Br4InLiNa2 (space group Cmcm) was studied in r2SCAN+rVV10, where its quadrupole coupling size (Li) equals 0.0082 MHz, its highest NQR line (Li) equals 0.0043 MHz, its field gradient Vzz (In) equals 1.06 ×10²¹ V/m², its field gradient's asymmetry (In) equals 0.96, its quadrupole coupling size (In) equals 19.7 MHz and its highest NQR line (In) equals 3.03 MHz.